DFT results

Compound & Space group & Case & Method & Remark & Surface energy γ [J/m2] \\
\hline
CdZn7Se8(210) slab & F-43m & - & DFT (r2SCAN) & perhaps lowered by a distortion & 0.70 \\
Zr2AlGe(001) slab & Amm2 & - & DFT (r2SCAN) & - & 1.83 \\
Sc4ZrN5(31-2) slab & C2/m & - & DFT (r2SCAN) & - & 1.44 \\
K2ThO3(001) slab & C2/c & - & r2SCAN+rVV10 & - & 0.72 \\
La2ScSi2 & P4/mbm & (210) surface & r2SCAN+rVV10 & - & 1.36 \\
ScHfOs2 & Fm-3m & (211) surface & DFT (r2SCAN) & - & 2.80 \\
Ta4Nb4Ru(110) slab & I4/mmm & - & DFT (r2SCAN) & - & 2.49 \\
CuHg2GaSe4(103) slab & I-4 & - & r2SCAN+rVV10 & - & 0.49 \\
Mn2Ir & Cmcm & (001) surface & DFT (r2SCAN) & - & 2.21 \\
SrLa4Pt4 & I4/m & (310) surface & DFT (r2SCAN) & - & 0.67 \\
TaVC(201) slab & P21/m & - & DFT (r2SCAN) & - & 2.58 \\
Hf3Ni5(113) slab & Cmcm & no spin & DFT (r2SCAN) & - & 2.10 \\
Zn2SiS4(112) slab & I-4 & - & r2SCAN+rVV10 & - & 0.75 \\
Mg4Sb2O9(010) slab & P-1 & - & DFT (r2SCAN) & - & 1.26 \\
HfZr2(20-21) slab & P6/mmm & - & DFT (r2SCAN) & - & 1.95 \\
sodium cyanate (NaOCN) & R3m & (02-21) surface plane & DFT (r2SCAN) & - & 0.33 \\